Calculated properties

Compound & Space group & Method & d_avg (Sr site to first-shell neighbours) [Å] \\
\hline
Sr₂Cs₂STe₂ & C2/m, No. 12 & DFT-r2SCAN & 2.787 \\